DFT results

- the reaction RuF4* → RuF3* + F* on Al-terminated RuAl(100): rev-vdW-DF2 (remark: further bonds break past the saddle) ruthenium-fluorine distance in the activated complex (bond being broken) 2.86 Å, transition-state imaginary-mode wavenumber with immobile slab atoms, sign dropped 111 cm^-1, Bader charge on the adsorbate in the transition state (net) -3.43 e, ΔZPE‡ (forward) -0.04 eV
- hydroxylated α-cristobalite SiO<sub>2</sub>(101) (single silanols, 4.9 OH/nm²), O atom (in C4H10AlO4; bonded to C and Al; accepting an H bond from O) of the adsorbed product of the step O-AlMe(OiPr)* + O3 → O-AlMe(OCMe2-OOOH)* (earlier: AlMe2(OiPr) monomer binds at O-H and loses Me as CH4), 0.61 nm⁻² coverage: HSE06 ΔSCF on r²SCAN+rVV10 geometries (remark: not checked against measurements; the product may have lower forms) O 1s CLS vs. the central O of C–O–Al in gaseous Me2AlOiPr 0.26 eV